First-principles data

crystal & space group & system & method & formation enthalpy [eV/atom] \\
\hline
KYSn2O6 & Amm2 & started as Cm & PBEsol & -2.2 \\